1. orthorhombic CsRbCu2O4 in Amm2: PBEsol a-axis lattice constant 5.445 Å, unit-cell edge length b 5.078 Å, c 11.87 Å, crystallographic density Dx 4.145 g/cm^3, average nearest-neighbor distance 2.079 Å, separation of the closest pair of atoms 1.822 Å
2. monoclinic Sn2SiGe7 in Cm, neutral Sn monovacancy (next to 3 Ge and 1 Si), 30-atom simulation cell: revTPSS DOS within ~0.4 eV of EF 0.225 states/eV per atom
3. orthorhombic AlTaO4 in Pbcn, (010)-oriented surface, d_slab = 16.9 Å: PBE0@PBE electron affinity χ 2.76 eV
4. CdCl2 in R-3m, sheet, 2 layers: PBEsol+D3 electron affinity χ 3.79 eV
5. monoclinic GeSiO4 in P21, (001)-oriented surface, d_slab = 7.0 Å: HSE06@PBE electron affinity χ 4.62 eV
6. trigonal Hf3Ru3BiAs2 in P3, neutral Hf monovacancy, 27-atom simulation cell, with respect to the elemental phases: PBEsol formation energy 1.03 eV
7. YSc4N5 in C2/m, (100) surface, 14.1 Å film: PET-OMat-S (machine-learned potential) surface energy σ 2.68 J m⁻²
8. HfTaNbC3 in P3m1, Zr substituting for Ta, 1 in 4: SCAN DOS within ~0.4 eV of EF 0.262 states/eV per atom